Simulation summary

amorphous gallium-zinc oxide (5:1 Ga:Zn), O atom (bonded to 3 Ga at 1.83 to 2.00 Å), melt-quench model no. 4, without defects / HSE06 on r2SCAN geometries (remark: such values missed their lab check; a learned potential made the glass; the sign means little, as η is near 1) / oxygen-17 quadrupolar coupling C_Q 4.40 MHz
alpha-tin monoxide [P4/nmm], H interstitial defect, charge +1, C1 but nearly Cs symmetry, local vibrational mode: the 2nd highest of 3, a bend or wag of H across its bond to O / r2SCAN (remark: the structure may be metastable in r2SCAN) / fractional contribution of the defect's hydrogen atom to the kinetic energy of the mode 0.98 / tilt of the defect H atom's oscillation direction away from the c-axis 89 °
aqueous reaction in which F⁻ breaks the Ge-Ge bond of the Ge model cluster Ge(OH)₂F-GeH₃, 1 M etchant, 3 more waters treated explicitly, associative channel / LC-ωPBE-D3(BJ)/SMD//B3LYP-D4 (remark: this method missed its lab check; the change with temperature is unreliable; B3LYP-D4 and ωB97M-V disagree, so the saddle may be misplaced; a lower path may exist; ωB97M-V's barriers for Ge and SiGe are far above those from measured etch rates) / log10(k_Eyring/s⁻¹) per bond at 80 °C with 1 mol/L etchant -13.3
luzonite-type AlGa₃As₄, substitutional K impurity at the Al site, alloy with an ordered atomic arrangement / HSE06 (remark: a charge may not be stable) / zero-phonon line for electron capture in charge state -1 0.85 eV / lattice relaxation energy for electron capture by the -1 charge state 0.24 eV / average phonon energy for electron capture in charge state -1 22 meV / Huang–Rhys factor (lower bound) for electron capture in the -1 charge state 11.1 / classical NMP barrier (e⁻ capture, initial charge state -1) 0.38 eV / vertical emission energy for radiative electron capture by the -1 state 0.61 eV
ZrO₂ in the polar orthorhombic phase (space group Pca2_1, No. 29) with uncompensated V_O on 1.56% of O sites, (001) film strained -2% biaxially, Zr₃₂O₆₃ model cell, polarization reversed uniformly by way of the tetragonal structure / r2SCAN+rVV10 (remark: not checked against measurements) / switching barrier Eb 43.6 meV per formula unit / energy difference between the reversed and initial states at fixed dopant positions 0.1 meV per formula unit / Psp (half the switching charge along c) 61.2 μC/cm²
amorphous InGaZnO4 (cooled at 3 K/ps), O atom (bonded to 1 In and 3 Zn; 3.78 Å from the defect) at interstitial H (charge -1; as a hydroxyl; nearest metals Ga at 2.3 Å, Zn at 2.4 Å, Zn at 2.5 Å, Zn at 2.6 Å and In at 2.6 Å) / HSE06 on r2SCAN geometries (remark: such values missed their lab check; a learned potential made the glass; it may ionize in a larger cell; metals trap two of the electrons, and in HSE06 such forms are almost never as stable as charge +1) / oxygen-17 quadrupolar coupling C_Q 2.33 MHz
cubic hafnium nitride [Fm3̄m], vacancy-assisted Bi migration, N-substitutional, in a pair with V_N, rich limits at Δμi = 0 or zero vacancy formation energy, whichever is reached first, without other compounds / RPBE on r2SCAN geometries (remark: the same calculation in r2SCAN missed its lab check; diffusion in real samples may be far faster) / diffusion activation energy at the equilibrium vacancy concentration under Hf-rich conditions 2.43 eV / diffusion activation energy at the equilibrium vacancy concentration under N-rich conditions 3.20 eV
defect complex of Sn_Ga and F near the interface of amorphous Al₂O₃ on amorphous InGaZnO₄, 0.6 Å from interface 1 on the amorphous InGaZnO₄ side / r2SCAN (remark: one site in one model; the passivant doesn't stay bonded at the defect; its depth differs with its charge; not checked against measurements) / E_reaction (passivation, F₂ reservoir) at EF = E_midgap of amorphous InGaZnO₄, negative for exothermic -2.70 eV / DFT reaction energy of HF passivation with 1/2 H₂ by-product, EF at mid-gap in amorphous InGaZnO₄ (negative values exothermic) 0.12 eV
unsupported 6-cation-layer HfO₂ (001) slab cleaved from the antipolar Pbca phase, (hkl) on the 10.0 × 5.2 × 5.0 Å cell, no adsorbates, 1 Si replacing Hf per 52 Å² in-plane cell, dopants in the mid-film layers / one-shot HSE06 on r2SCAN+rVV10 orbitals and geometries (remark: not checked against measurements; the k-mesh can miss a band edge) / ionisation energy on the higher-vacuum-level side 7.93 eV / E_vac − E_VBM at the surface with the lower E_vac 7.84 eV / electron affinity Eea of the termination with the higher vacuum energy 2.69 eV / EA (lower-vacuum-level face) 2.61 eV / computed band-gap energy (counting any surface states) 5.24 eV
gas-phase dissociation SbH(NEtMe)2 → Sb(NEtMe)2 + H / PBE0-D3(BJ)//ωB97X-D3(BJ) (remark: not checked against measurements) / BDE at 0 K 2.59 eV
CH₃C(ads) → CH₃(ads) + C(ads) on mixed-terminated (Co/Si) CoSi₂(110) / optB88-vdW//rev-vdW-DF2 (remark: not checked against measurements) / energy of reaction with all species adsorbed separately 0.72 eV
metathesis reaction Ti(CH₃)₃Cl + Al(CH₃)₃ → Ti(CH₃)₄ + Al(CH₃)₂Cl in the gas phase / ωB97X-D3(BJ) / reaction entropy change ΔS at 298 K and a pressure of 1 bar -3.2 J/(mol K) / ΔZPE of reaction -2.8 kJ mol⁻¹
4H-silicon carbide, complex formed by a substitutional S impurity at the C site and a C vacancy defect, at the h site of C and the k site of C, spin moment 0 μB in charge state +2 and 1 μB in charge state +1 / HISS + one-dimensional multiphonon theory with HSE06 coupling (remark: from an extrapolated curve; other routes probably dominate; such values missed their lab check badly, and real capture can be far faster) / electron-capture cross section of the +2 charge state at 300 K, direct multiphonon process 8e-19 cm²
Si–Si cleavage through NH₃-assisted water attack on SiH₂F-SiH₃ (a molecular model of silicon) in aqueous solution, 1 M etchant, 3 more waters treated explicitly, associative channel / ωB97M-V/C-PCM//B3LYP-D4 (remark: this method missed its lab check; the change with temperature is unreliable) / log10(k_Eyring/s⁻¹) per bond at 80 °C with 1 mol/L etchant 4.9
In-Ga-Zn oxide (amorphous, 2:1:3 metal atomic ratio), O atom (neighbours Ga at 1.88 Å (which has 4 O), In at 2.18 Å (5 O), In at 2.25 Å (4 O), In at 2.34 Å (5 O); 2.6 Å from the defect) at an O vacancy (charge 0; the missing O was bonded to 3 In; nearest metals In at 1.9 Å, In at 2.0 Å, In at 2.6 Å, Ga at 2.7 Å and Ga at 3.2 Å) / r2SCAN ΔSCF (remark: not checked against measurements; a learned potential made the glass) / O 1s XPS binding energy shift vs. the mean over O atoms in the defect-free film -0.12 eV
α-cristobalite SiO₂(101) with single silanols (one OH per surface Si) at 4.9 per nm², reaction O-Ni(C5H5)* + H2S → O-Ni(SH)* + CpH (co-reactant's ligand exchange; following O-H* + NiCp2 → O-Ni(C5H5)* + CpH; the grafted Ni is bonded to one O of the surface), surface supercell of 1.63 nm² / HSE06-D3(BJ)//r2SCAN+rVV10 (remark: r2SCAN+rVV10 missed its lab check on barriers; a spin crossing wasn't calculated) / apparent activation energy (TS relative to the separated reactants) 0.98 eV / reverse barrier height with respect to the products in their adsorbed state 1.18 eV / effective energy barrier including the desorption step (largest climb from any state to any later state) 1.38 eV
In-Ga-Zn oxide (amorphous, 1:1:2 metal atomic ratio), In atom (neighbours O at 2.09, 2.09, 2.28 and 2.34 Å; nearest metal Zn at 3.00 Å; 1.6 Å from the defect) with the most spin in its sphere at an O vacancy with one H 4.7 Å away (charge 0; as H on metal; the missing O was bonded to 1 In and 2 Zn; the metals nearest to the vacant site are In at 1.6 Å, Zn at 2.2 Å, Zn at 2.4 Å, Zn at 3.1 Å and Ga at 3.4 Å) / r2SCAN (remark: a learned potential made the glass; it may ionize in a larger cell; this form is never the stable one in HSE06) / local s spin magnetization inside the PAW sphere 0.105 electrons / p-projected spin density integrated over the atomic PAW sphere 0.066 electrons / local d spin magnetization in the PAW sphere 0.009 electrons
cleavage of the Si–O bond in Si(OH)₃-OH by aqueous H₃PO₄, 1 more explicit water molecule(s), etchant 1 M, non-lowest associative channel / ωB97M-V/C-PCM//B3LYP-D4 (remark: this method missed its lab check) / activation free energy at 25 °C (largest rise from the reactants or any earlier minimum) 59.4 kJ mol⁻¹
a-HfO₂ (6.7 OH/nm²), Ta atom (bonded to 5 F, and to 2 O of the surface) of intact adsorbed TaF5, surface coverage 0.84 nm⁻² / r2SCAN ΔSCF on r2SCAN+rVV10 geometries (remark: not checked against measurements; one small patch, and a learned potential made the glass; less sure, as electrons probably drifted into a level that the hole pulls down; less sure for a transition metal in a compound) / Ta 4f7/2 BE shift from Ta with 5 bonded F neighbors in TaF₅ vapor -3.30 eV / Ta 4f7/2 final-state shift (screening part only) vs. Ta bonded to 5 F in TaF₅(g) -1.92 eV
Cl on O's site in amorphous Ga-Zn oxide (Ga:Zn = 1:1), charge +1, as a chloride ion, with Cl bonded to Ga at 2.23 Å, Zn at 2.42 Å / r2SCAN (remark: a learned potential made the glass) / highest harmonic vibrational frequency of the defect atoms (host fixed) 314 cm-1 / net atomic charge of that Cl from Bader analysis -0.64 e
pristine Cu(111), surface Cu atom (bonded to 9 Cu, and to Cl of the adsorbate; level with the adsorbate-free surface's top heavy atom; one of 3 alike) beside the adsorbed product of the step BCl3 → BCl2* + Cl*, surface coverage 1.14 nm⁻² / RPBE ΔSCF on r2SCAN+rVV10 geometries (remark: its lab check passed, but had no case like this; the product may have lower forms) / Cu 2p3/2 BE (vs. EF, one-point calibration to experiment) 932.59 eV / Cu 2p3/2 core-level shift with respect to the substrate line -0.22 eV
polar orthorhombic (Pca21) Hf0.5Zr0.5O2 with Ca on 6.25% of the cation sites and compensating vacancies on 3.12% of the O sites, (001) film at +2% biaxial strain, one quasi-random Hf15Zr15Ca2O62 cell, uniform polarization reversal through the tetragonal structure / r2SCAN+rVV10 (remark: not checked against measurements; the tetragonal structure is distorted; the reversed state isn't stable) / barrier toward the tetragonal phase 30.3 meV per formula unit
gas-phase dissociation MoO2(NH2)(iPr-amd) → MoO(NH2)(iPr-amd) + O, iPr-amd: N,N'-diisopropylacetamidinato / B2GP-PLYP-D3(BJ)//ωB97X-D3(BJ) (remark: not checked against measurements) / BDE at 0 K 6.07 eV
aqueous-phase scission of the aluminum–antimony bond in AlCl₂(H₂O)-SbH₂ (a molecular model for AlSb) by HCl, 1 M pre-complexed etchant, +3 explicit H2O, direct reaction, no adduct formed / B3LYP-D4/C-PCM (remark: this method missed its lab check; the metal has fewer neighbors than in many solids, so may react far more easily than its film; the metal may hold too few waters; ωB97M-V's barriers on metals are below measured ones) / increase in Gibbs energy at 25 °C across the pair of points setting the barrier in ωB97M-V 56.3 kJ mol⁻¹